Calculated properties

We ran r2SCAN on r2SCAN+rVV10 geometries on a Si atom (in a molecule with no bond to the surface; bonded to 3 O and C) of intact adsorbed SiPh(OMe)3 on amorphous SiO₂ with 4.1 OH groups/nm² (surface concentration Γ = 0.69 nm⁻²) (remark: one small patch, and a learned potential made the glass; the surface is metastable, as it has a lower form) and found that its Bader charge on Si in the ground state is 3.09 e, its Bader charge of Si with the core hole (hole charge included) is 2.97 e and its number of electrons gained by the adsorbate on core-hole formation from Bader analysis, which overestimates the charge transfer is 0.07.